Simulation summary

Q: What does GGA-PBE give for W2Si3Ge (010) (space group Amm2, no. 38) (t_film = 9.2 Å)?
A: The γ_surf is 2.0 J/m^2.

Task: estimate the SevenNet-l3i5 (machine-learned potential) result for Cu2InAlO4 (010) (space group C2/m, no. 12) (t_film = 4.6 Å).
Answer: γ_surf 0.9 J/m^2

Task: estimate the PET-OMAD-S (machine-learned potential) result for LaPd2Sb2 (100) (space group P4/nmm, no. 129) (t_film = 6.9 Å).
Answer: γ_surf 0.8 J/m^2

Task: estimate the SevenNet-l3i5 (machine-learned potential) result for the (001) surface of Hf2NbN3 (space group Immm) (19.0 Å film).
Answer: γ_surf 2.2 J/m^2